Na<sub>2</sub>Rh in Fm-3m, #225
functional: HSE06
remark: doubtful: the run may have ended in a false, metastable or unconverged electronic or spin state
energy of formation: 0.70 eV per atom